Crystal & Space group & Case & Method & Remark & Result \\
\hline
c-Si (Fd-3m) at a substitutional O doping level of 3.9×10²⁰ cm⁻³ (atomic fraction 0.781%) & - & periodic dopants (q = 0, site sym. mm2), undoped r2SCAN cell, w/o SOC & TASK on r2SCAN geometries & not checked against measurements; one dopant per cell can't show mixed charge states & number of free charge carriers in the host bands per impurity atom 0.00 \\
a-Y$_2$O$_3$ & - & reaction Y-O + H2 → Y-H + H-O of one molecule with one Y-O bond, bond length 2.28 Å, site chosen for a low product, attacked atom Y (6 O), leaving atom O (4 Y, at 89°, 100° and 134° to the bond) & rev-vdW-DF2 on r2SCAN+rVV10 geometries & the same calculation in r2SCAN+rVV10 missed its lab check on reaction energies; a learned potential made the glass; other bonds change too; the search is unsure in glasses with a metal; the attacked bond doesn't fully break & ΔE$_r$ with respect to the isolated gas molecule and the empty glass host (exothermic if < 0) 0.02 eV \\
zinc-blende GaP & - & Cr dopant on a Ga site (Cr$_{Ga}$), charge -2, spin 5/2, about Td symmetry, nucleus: P with 4 Ga at 2.35 to 2.36 Å, 9.74 Å from the atom with the most spin, mean of 12 alike & DD-PBE0 on HSE06 geometries & - & local spin population from Voronoi analysis 0.003 electrons \\
O vacancy in the interfacial region between an amorphous Al$_2$O$_3$ film and the ZnO(11$\bar{2}$0) substrate & - & 0.5 Å into the amorphous Al2O3 from interface 1, at a site bonded to 2 Al + 1 Zn, Fermi level at the VBM of ZnO, against O2 molecules & DFT (r2SCAN) & one site in one model; not checked against measurements & ΔH$_f$ (q = 0) 5.97 eV \\
4H-SiC & - & native C interstitial next to a vanadium dopant on a Si site, 4H polytype, charge 0, spin 1/2, on the quasi-cubic site of Si, about Cs symmetry, nucleus: Si with 4 C at 1.86 to 1.90 Å, 3.11 Å from the atom with the most spin, mean of 2 alike & hybrid DFT (HSE06) & - & local spin population from Voronoi analysis 0.007 electrons; N$_s$↑ − N$_s$↓ in the atom's PAW sphere 0.003 electrons; spin-up minus spin-down p occupation in the atom's PAW sphere 0.004 electrons; atomic d spin population ρ$_d$ (PAW sphere) -0.001 electrons \\
Co & Fm$\bar{3}$m, #225 & Ti_Co–Ti_Co defect pair, 108 atoms in the defect-free supercell & PBEsol on rescaled r2SCAN geometries & not checked against measurements; only an order of magnitude, with no vibrational entropy & equilibrium log₁₀[c$_{pair}$/(c$_1$ c$_2$)] in dilute solution at 100 °C (c$_1$ and c$_2$ for unpaired atoms, all concentrations per host atom) 1.3; equilibrium log₁₀[c$_{pair}$/(c$_1$ c$_2$)] in dilute solution at 400 °C (c$_1$ and c$_2$ for unpaired atoms, all concentrations per host atom) 1.1 \\
amorphous In-Ga-Zn-O (In:Ga:Zn = 1:3:6) & - & Zn atom (bonded to 4 O; to 5 O without the defect; 3.80 Å from the defect) at an O vacancy with one H 2.4 Å away (charge -1; as H on metal; the missing O was bonded to 2 In, 1 Ga and 1 Zn; the metals nearest to the vacant site are In at 1.7 Å, Ga at 1.9 Å, Zn at 2.3 Å, In at 2.6 Å and Zn at 3.4 Å) & DFT (r2SCAN) & such values missed their lab check; a learned potential made the glass; it may ionize in a larger cell; metals trap two of the electrons, and in HSE06 such forms are almost never as stable as charge +1 & QCC C_Q for Zn-67 18.0 MHz; η$_Q$ 0.84 \\
zinc-blende CdTe & F-43m & interstitial Cu & r2SCAN+rVV10 & - & copper Bader net charge at a total defect charge of +1 0.23 e \\
Ti diffusion along the coincidence interface of Ru(0001) with N-terminated TiN(111) & - & matched at 16:13 surface cells, rotated by 13.9°, TiN strained by 0.3% and 0.3% & DFT (r2SCAN) & this method missed its lab check; an idealized interface & ΔE$_{sub}$ of Ti relative to the most stable Ti state there 0.00 eV; relative energy of the substitutional Ti–vacancy pair on Ru sites, referenced to the most stable Ti state there 0.95 eV \\
BN & F$\bar{4}$3m, #216 & Fe dopant on a B site (Fe$_{B}$), q = -2, 3 unpaired spins & DFT (PBEsol) & from a small supercell, whose images affect the defect strongly & Fe-N bond length (4 nearest N atoms) 1.82 Å; radial force constant k$_r$ between Fe and each of its 4 nearest N neighbours 19.1 eV/Å² \\
OH-terminated α-cristobalite SiO$_2$(101) with 4.9 single Si-OH groups per nm² & - & band of the rock of CH3 bonded to N (the highest in wavenumber of 3 such; 3 modes per cell) at the reacting site after the step Hf-O-H* + Hf(NMe2)4 → Hf-O-Hf(NMe2)3* + HNMe2 (earlier: HfCl4 binds at O-H and loses Cl as HCl, then H2O replaces the grafted group's Cl with OH, releasing HCl (three times)), slab model with a cell area of 1.6 nm² & r2SCAN+rVV10 & such values missed their lab check in r2SCAN+rVV10; the product may have lower forms & mean harmonic wavenumber weighted by IR intensity 1280 1/cm \\
ordered In$_{0.5}$Al$_{0.5}$P & P$\bar{4}$m2, #115 & Cr dopant on an Al site (Cr$_{Al}$) & hybrid DFT (HSE06) & this method missed its lab check on levels & 300 K emission peak width (FWHM) for capture of a CBM electron by the 0 charge state 0.28 eV \\
model 2 of the amorphous SiO$_2$/amorphous InGaZnO$_4$ heterostructure & - & O vacancy with added 2 H (charge +4; 0.2 Å into the amorphous SiO2 from the interface; nearest its centre are H at 0.9 Å, O at 1.7 Å and O at 1.8 Å) in a stack & PBEsol on HSE06 geometries & atoms' shifts narrowly missed their lab check; one small model of the interface; atoms move off their sites; the passivant doesn't stay bonded at the defect & defect-induced initial-state O 1s core-level shift for one atom 5.0 Å from the defect center 2.04 eV; defect-induced initial-state Si 2p core-level shift for one atom 5.2 Å from the defect center 3.21 eV \\
F-43m InAs containing 2.8×10²⁰ cm⁻³ of Al_In defects (1.56% of In sites) & - & periodically arranged neutral impurities, cell dimensions from r2SCAN+rVV10 for the undoped crystal, no spin-orbit interaction & DFT (r2SCAN) & not checked against measurements & energy shift of the top of the valence band on doping, with the cores of the host atoms lined up -0.010 eV; unfolded spectral weight of the valence band maximum 99 %; Al character of the VBM 0.1 %; doping-induced conduction band edge shift (aligned at the host cores) 0.005 eV; Bloch spectral weight of the CB edge 100 %; aluminum character of the conduction band edge 0.5 % \\
m-ZrO$_2$ & - & N interstitial (N$_{i}$), net magnetization 1 μB (q = +4), 0 μB (q = +3), metastable geometry for q = +3 & DD-r2SCAN & one charge is never the lowest (negative U); such values missed their lab check & 0 K emission peak width (FWHM) for capture of a CBM electron by the +4 charge state 0.76 eV \\
TiN(111)/o-Hf$_{0.5}$Zr$_{0.5}$O$_2$/TiN(111) capacitor with 5.6 excess O atoms/nm² & - & N atom (bonded to 3 Ti at 1.93 to 2.00 Å and 1 Hf at 2.08 Å; 2.3 Å from the defect's centre; 0.7 Å outside the electrode's outer plane that the polarization points towards) at interstitial F (1.6 Å into the electrode from the electrode's outer plane that the polarization points towards) in a stack & PBEsol ΔSCF on r2SCAN geometries & atoms' shifts narrowly missed their lab check; one small model of the interface; the oxide has a head-to-head domain wall; includes a wider rearrangement of the stack; atoms move off their sites; the defect has rebonded away from its first site & N 1s BE shift vs. the same atom without the defect -1.57 eV; initial-state contribution to the N 1s core-level shift relative to the same atom without the defect -1.64 eV; screening part of the defect-induced N 1s core-level shift (same atom, with vs. without the defect) 0.07 eV \\
Li-Ti co-doped h-BN-like GaN (2.08% Li, 4.17% Ti of cation sites), constrained to be planar & - & zero pressure, one Ga$_{45}$Ti$_2$LiN$_{48}$ SQS & r2SCAN+rVV10 & not checked against measurements & relative energy (wurtzite phase = 0) 418.9 meV per formula unit \\
heterobilayer of parallel GaSe-type InS stacked on ZrSe$_2$ in the AbC BccB configuration & - & atomic planes listed from the bottom, A/B/C for anions, layers strained to share one in-plane unit cell & HSE06 on r2SCAN+rVV10 geometries & not checked against measurements & theoretical band-gap energy 1.30 eV \\
bare rutile GeO2(110) & - & ordered monolayer of the thiol C6H6S (R-SH → RS* + H*, R = phenyl, H* on a surface anion), 4.2 molecules per nm², 3 per cell & optB88-vdW on rev-vdW-DF2 geometries & this kind of calculation missed its lab check; sensitive to the slab's thickness; such changes were mostly too negative; not every molecule is bonded to the surface; protons moved, so the layer isn't quite the equation's product & vacuum level shift ΔE$_{vac}$ on coating, excluding band bending -1.50 eV \\
V-substituted SiGe (F-43m, 1.56% V occupancy on the Si site, 3.7×10²⁰ cm⁻³) & - & non-SOC calculation, ordered alloy host at its undoped r2SCAN lattice constants, periodic neutral impurity array & LAK on r2SCAN geometries & not checked against measurements & mean position of the minority-spin V d resonance in the conduction band with respect to the valence band top 2.22 eV; bottom of the V d level in the conduction band in the minority-spin channel, referenced to the valence band maximum 1.89 eV; top of the minority-spin V d level in the conduction band above the valence band edge 2.53 eV; electron filling of the minority-spin vanadium d level within the conduction band 0.0 %; share on V of the minority-spin V d level in the conduction band 33 % \\
unsupported 6-cation-layer ZrO$_2$ (001) slab cleaved from the antipolar Pbca phase & - & hkl for a 10.1 × 5.3 × 5.1 Å cell, bare, 2 × (Zr → Y) and 1 V_O per 53 Å² cell, dopants mid-slab & r2SCAN+rVV10 & not checked against measurements; the doped film is only metastable; includes a rearrangement of a face & energy to dissolve bixbyite Y$_2$O$_3$ in the host and precipitate monoclinic ZrO$_2$ 0.340 eV per Y; absolute value of the change in the vacuum potential jump on dopant incorporation 0.42 eV \\
the aqueous oxidation of the Ge-H bond of Ge(SiH3)3-H (a cluster model of SiGe) by H2O2 with F⁻ & - & 3 further explicit waters, etchant at 1 mol/L, its parts already together, one-step oxidation & LC-ωPBE-D3(BJ)/SMD//B3LYP-D4 & this method missed its lab check; B3LYP-D4 and ωB97M-V disagree, so the saddle may be misplaced; ωB97M-V's barriers for Ge and SiGe are far above those from measured etch rates & maximum Gibbs energy rise from the reactants or any minimum to a later transition state at 25 °C 181.2 kJ mol⁻¹; log10 of the Eyring rate constant per bond (s⁻¹) at 25 °C and 1 M preassociated etchant -18.9 \\
monoclinic HfO2 & P21/c & S on O's site next to S on O's site, charge +1, spin 1/2, on the O site with 3 Hf at a mean 2.08 Å and the O site with 3 Hf at a mean 2.08 Å, about C1 symmetry, nucleus: O with 4 Hf at 2.17 to 2.24 Å, 2.78 Å from the atom with the most spin & PBEsol on HSE06 geometries & this charge is never the stable one; the sign means little, as η is near 1 & ¹⁷O quadrupolar coupling constant C$_Q$ -0.76 MHz \\
(0001)-oriented β-Si$_3$N$_4$ with 6.0 NH$_2$ and 6.0 NH surface species per nm² & - & band of the antisymmetric deformation of CH3 bonded to C (mixed with the scissor of CH2 bonded to C and N; 2 modes per cell) at the reacting site after the step N-Hf(NH2)(NEtMe)2* + NH3 → N-Hf(NH2)2(NEtMe)* + HNEtMe (earlier: Hf(NEtMe)4 binds at N-H and loses NEtMe as HNEtMe, then NH3 replaces the grafted group's NEtMe with NH2, releasing HNEtMe), slab model with a cell area of 1.5 nm² & r2SCAN+rVV10 & such values missed their lab check in r2SCAN+rVV10; the product may have lower forms & mean harmonic wavenumber weighted by IR intensity 1484 1/cm; harmonic band position after H → D exchange 1075 1/cm \\
dissociation of Al(acac)(CH$_3$)$_2$* into Al(CH$_3$)$_2$* and acac* (acac = acetylacetonate) at Mo(111) & - & acac: acetylacetonate & RPBE//rev-vdW-DF2 & - & transition-state energy relative to the gas-phase reactant -0.74 eV \\
bare Al(111) & - & ordered monolayer of the carboxylic acid C8H8O2 (R-COOH → RCOO* + ½ H2, R = benzyl), 4.84 molecules per nm², 2 per cell & BEEF-vdW on rev-vdW-DF2 geometries & this kind of calculation missed its lab check; such changes were mostly too negative; a thicker slab binds a little more weakly & work function change upon coating -1.38 eV \\
ZB GaAs & - & Pd dopant on a Ga site (Pd$_{Ga}$), charge 0, spin 3/2, about Td symmetry, nucleus: Ga with 4 As at 2.45 Å, 6.92 Å from the atom with the most spin, mean of 12 alike & hybrid DFT (HSE06) & the ground state is unsure & local spin population from Voronoi analysis 0.001 electrons \\
NbSi$_2$ & P6$_2$22, #180 & free-standing [2$\bar{1}$$\bar{1}$0] nanowire (d = 1.18 nm), 36 atoms per unit cell, composition Nb$_{12}$Si$_{24}$ & DFT (r2SCAN) & not checked against measurements; partly reconstructed from the ideal cut; magnetic here, unlike the bulk, perhaps spuriously & energy ΔE above the bulk crystalline phase (T = 0 K) 0.714 eV per atom; (E − E$_{bulk}$)/A at 0 K (A the nominal surface area) 2.31 J/m² \\
the aqueous cleavage of the Ga-N bond of Ga(NH2)2(NH3)-NHGa(NH2)2(NH3) (a cluster model of GaN) by HF2⁻ & - & 3 further explicit waters, etchant at 1 mol/L, a path on which the metal first binds the new group & PBE0-D3(BJ)/SMD//B3LYP-D4 & this method missed its lab check; the change with temperature is unreliable; the metal has fewer neighbors than in many solids, so may react far more easily than its film; the metal may hold too few waters; ωB97M-V's barriers on metals are below measured ones; forms with a further bridge, which can be much lower, were left out & log10(k$_{Eyring}$/s⁻¹) per bond at 80 °C with 1 mol/L etchant 5.1 \\
interstitial oxygen just below the silicon-terminated (110) surface of Mo$_3$Si & - & least strongly bound atom of the O adlayer (10.3 nm⁻², 7 per cell), lowest-energy site at a depth of up to 2.15 Å, other adatoms remaining on the surface & rev-vdW-DF2 & metastable, as a structure with another adatom moved lies over 1 eV lower & lowest of the three vibrational frequencies of O (host atoms fixed) 291 1/cm; O vib. freq. (fixed host, 2nd highest of 3 modes) 473 1/cm; wavenumber ν̃ of the highest of three localised oxygen vibrations in a static lattice 693 1/cm \\
zircon (ZrSiO$_4$) & - & P–N complex (P$_{Si}$–N$_{O}$), charge -1, spin 1/2, about C1 symmetry, nucleus: O with 1 Si at 1.61 Å and 2 Zr at 2.19 to 2.22 Å, 2.22 Å from the atom with the most spin & r2SCAN on HSE06 geometries & this charge is never the stable one; in a test radical the isotropic part was over 25% off the all-electron value & ¹⁷O hyperfine coupling (A$_{xx}$ + A$_{yy}$ + A$_{zz}$)/3 2.06 MHz; electron–nuclear dipolar coupling constant T for ¹⁷O (A∥ = A$_{iso}$ + 2T) -1.00 MHz \\
a-In-Zn-O (cation ratio In:Zn = 1:2) & - & O atom (bonded to 1 In and 3 Zn; 3.33 Å from the defect) at an O vacancy holding two H (charge +2; as one H on metal and a hydroxyl; the missing O was bonded to 2 In and 1 Zn; nearest metals Zn at 1.9 Å, In at 2.0 Å, In at 2.0 Å, In at 3.2 Å and Zn at 3.9 Å) & DFT (r2SCAN) & such values missed their lab check; a learned potential made the glass & ¹⁷O C_Q 2.53 MHz; η$_Q$ 0.70 \\